First-principles data

- monoclinic AsKLiRb (space group P2_1/m): HLE16 (remark: doubtful) hole effective mass (harmonic mean over directions) 5.412 m0
- trigonal Cl6CrNa3 (space group P-31c), sulfur-for-chlorine substitution, 1 in every 24 substituted: r2SCAN meta-GGA (remark: doubtful) unit-cell edge length a 6.797 angstrom, lattice constant c 12.09 angstrom, average distance from the dopant atom to the nearest neighboring atom 2.239 angstrom, relative change in mean atomic volume 0.339 %
- monoclinic Ir2LaO14Y5 (space group C2/m): r2SCAN meta-GGA enthalpy of formation -2.94 eV per atom
- orthorhombic zirconium pentatelluride (ZrTe5) (space group Cmcm), bromine-for-tellurium substitution (next to 4 Te and 2 Zr), 1 in every 30 substituted: rVV10 calculated energy of the lowest unoccupied state relative to the highest occupied state 0.000 eV
- orthorhombic AgHgIS (010) (space group P2_12_12_1), film thickness 7.6 Å: DFT (PBEsol) valence band maximum below the vacuum level 5.78 eV
- hexagonal Nb3S6Ti (space group P6_322), lead-for-titanium substitution, 1 in every 4 substituted: MS-B86bl average DOS within approximately ±0.4 eV of the Fermi level 0.265 states/eV per atom, spin polarization around the Fermi energy 66.30 %, net spin magnetisation per cell 2.26 μB, largest local spin magnetic moment μ_spin 0.888 μB
- hexagonal CoGa2Zr6 (space group P-62m): PBEsol+DMFT largest screened d-shell local moment in the paramagnetic phase 0.079 μB, maximum instantaneous local moment of a d shell 1.444 μB
- orthorhombic Ga2Ta3Zr (110) (space group Fmm2), film thickness 4.5 Å: HISS average DOS within approximately ±0.2 eV of the Fermi level 0.541 states/eV per atom